Simulation summary

Within r2SCAN+rVV10, As substituting for Ge (site 2 of 2) in SnGe2Si5 (Pmm2) (1 in 8) (remark: doubtful) is found to have a substitution energy of 0.50 eV. Within r2SCAN, Al$_\text{Ga}$ in Ga$_{6}$Ta$_{10}$N (P-31m, no. 162) (site fraction 1/12) is found to have a substitution energy of 0.15 eV. Cd$_\text{Pb}$ in Pb$_{2}$ScBa$_{3}$O$_{9}$ (P-3m1, no. 164) (site fraction 1/4) was studied in MS0 (remark: doubtful: it includes the strain energy of another functional's geometry), where its substitution energy equals 2.43 eV. Te$_\text{Si}$ in C40 chromium disilicide (site fraction 1/18) was studied in LDA (remark: doubtful: it includes the strain energy of another functional's geometry), where its substitution energy equals 4.89 eV. Within r2SCAN, Te$_\text{P}$ (next to 3 Cu and 6 Mn) in Mn$_{3}$Cu$_{9}$La$_{2}$P$_{7}$ (P-6, no. 174) (site fraction 1/14) (remark: not the ground state) is found to have a substitution energy of 1.21 eV. Within SevenNet-l3i5 (machine-learned potential), Se substituting for O (site 3 of 3) in La3SnO3 (P-1) (1 in 12) is found to have a substitution energy of 3.30 eV. Sb$_\text{Ge}$ in La$_{3}$GeSe$_{2}$ (C2/m, no. 12) (site fraction 1/5) was studied in r2SCAN, where its substitution energy equals -0.64 eV. Within HSE06+D3(BJ), Ge$_\text{Sb}$ in Bi$_{3}$SbS$_{2}$Te$_{4}$ (Pm, no. 6) (site fraction 1/4) (remark: doubtful: it includes the strain energy of another functional's geometry) is found to have a substitution energy of 0.35 eV. Within r2SCAN+SOC, Zn substituting for Pd in LaPdP (P63/mmc) (1 in 8) is found to have a substitution energy of 1.52 eV. Bi substituting for Ge in CaB2GeO6 (R-3) (1 in 4) was studied in r2SCAN+rVV10, where its substitution energy equals 3.64 eV. P$_\text{S}$ (site 1 of 2) in Cd$_{5}$S$_{3}$Se$_{2}$ (Immm, no. 71) (site fraction 1/9) was studied in HSE06, where its substitution energy equals 2.57 eV. Ru$_\text{In}$ in tetragonal AIS (site fraction 1/8) was studied in PBEsol, where its substitution energy equals 2.40 eV. Al substituting for Ga (site 2 of 5) in Ga5As4Sb (Cm) (1 in 15) was studied in r2SCAN (remark: doubtful), where its substitution energy equals -0.33 eV. Nb$_\text{Ba}$ in rhombohedral TaBiBa$_{2}$O$_{6}$ (site fraction 1/6) was studied in PBEsol (remark: doubtful), where its substitution energy equals 3.70 eV. Re substituting for Cu in BaCu2O2 (I41/amd) (1 in 12) was studied in HSE06 (remark: doubtful: the cell isn't fully relaxed), where its substitution energy equals 3.09 eV. Sb$_\text{P}$ (next to 4 In) in GaIn$_{5}$P$_{4}$As$_{2}$ (P-4m2, no. 115) (site fraction 1/8) was studied in HSE06 (remark: doubtful: it includes the strain energy of another functional's geometry), where its substitution energy equals 0.55 eV. Within PET-OMat-S (machine-learned potential), Mo$_\text{Mn}$ in Cu3Au-type Ni$_{3}$Mn (site fraction 1/8) is found to have a substitution energy of 0.13 eV. Within HSE06, Pb$_\text{In}$ in InTi$_{2}$Hf (P4/mmm, no. 123) (site fraction 1/8) is found to have a substitution energy of 0.32 eV. Within PBEsol, Ru substituting for Ga (site 1 of 2) in InGaP2 (P1) (1 in 8) is found to have a substitution energy of 1.68 eV. Within r2SCAN, Ga$_\text{Si}$ in magnesium metasilicate ilmenite (site fraction 1/8) is found to have a substitution energy of 5.21 eV. Pb substituting for Al in A15 Nb3Al (Pm-3n) (1 in 8) was studied in r2SCAN, where its substitution energy equals 1.00 eV. Within PBEsol, Pd$_\text{W}$ in D019 Ir$_{3}$W (site fraction 1/6) is found to have a substitution energy of 1.97 eV. S$_\text{Br}$ (next to 2 Th) in a sheet of ThSrBr$_{6}$ (site fraction 1/24) was studied in PET-OMat-S (machine-learned potential), where its substitution energy equals 1.28 eV. Within r2SCAN, Pt substituting for Pd (8-fold site) in Pd4CuIn3 (P4/mmm) (1 in 16) is found to have a substitution energy of 0.12 eV. Within r2SCAN, Mn$_\text{Nb}$ in Nb$_{3}$Te$_{4}$ (P6$_{3}$/m, no. 176) (site fraction 1/18) is found to have a substitution energy of 0.63 eV. Sb substituting for Te in Pd2MnTe4 (I41/amd) (1 in 16) was studied in BEEF-vdW (remark: doubtful: it includes the strain energy of another functional's geometry), where its substitution energy equals 0.22 eV. Within LDA, B$_\text{O}$ in Ti$_{6}$CO$_{2}$ (P-31m, no. 162) (site fraction 1/6) (remark: doubtful: it includes the strain energy of another functional's geometry) is found to have a substitution energy of 5.82 eV. Within vdW-DF, Pt$_\text{Ni}$ in ZnNiIrNb (I-4m2, no. 119) (site fraction 1/8) (remark: doubtful: it includes the strain energy of another functional's geometry) is found to have a substitution energy of -0.57 eV. Within PBEsol, Bi$_\text{Te}$ (4-fold site) in Sc$_{4}$GeTe$_{4}$ (C2/m, no. 12) (site fraction 1/24) is found to have a substitution energy of 1.85 eV. Within rVV10, Nb$_\text{Hf}$ in Hf$_{2}$PSe$_{2}$ (R-3m, no. 166) (site fraction 1/14) is found to have a substitution energy of 1.11 eV. Pb$_\text{Tl}$ in ZrTl$_{2}$Br$_{6}$ (R-3, no. 148) (site fraction 1/8) was studied in HSE06 (remark: doubtful: it includes the strain energy of another functional's geometry), where its substitution energy equals 1.57 eV. Zn$_\text{Ag}$ (site 3 of 6) in CuAg$_{2}$ (P3m1, no. 156) (site fraction 1/24) was studied in r2SCAN, where its substitution energy equals -0.14 eV.